Calculated properties

- Mo2NH2 [Fdd2], (110) surface: r²SCAN γ_surf 0.11 J m-2
- rhombohedral Cs1 I1 O3 (101̄4) surface [R3m, rhombohedral]: r2SCAN+rVV10 γ_surf 0.42 J m-2
- tetragonal Ir1 Rh3 Sc4 (101) surface [I4/mmm, tetragonal]: r²SCAN γ_surf 2.03 J m-2
- monoclinic Cs1 F7 Ga1 Mn1 (111̄) surface [C2, monoclinic]: r²SCAN (remark: may be polar) γ_surf 0.42 J m-2
- tetragonal Al2 As1 P1 (100) surface [P4̄m2, tetragonal]: r²SCAN γ_surf 0.94 J m-2
- Lu5In5Te8Se2 [R3m], (11-20) surface: r²SCAN γ_surf 0.50 J m-2
- orthorhombic Ge1 Te4 Tl2 (101) surface [Pnma, orthorhombic]: r2SCAN+rVV10 γ_surf 0.29 J m-2
- trigonal Cs1 In2 Sb2 (202̄1) surface [P3̄m1, trigonal]: r2SCAN+rVV10 γ_surf 0.35 J m-2
- trigonal Br6 In1 Nb1 (0001) surface [P312, trigonal]: r2SCAN+rVV10 γ_surf 0.10 J m-2
- cubic Al5 Cu1 O8 (100) surface [F4̄3m, cubic]: r²SCAN (remark: may be polar) γ_surf 1.19 J m-2
- rhombohedral Bi4 Hf3 Ir3 Lu1 Ni1 (022̄1) surface [R3m, rhombohedral], spin-paired calculation: r2SCAN+rVV10 γ_surf 1.76 J m-2
- monoclinic Ag3 Au1 Cu8 O6 (101̄) surface [C2/m, monoclinic]: r2SCAN+U γ_surf 0.53 J m-2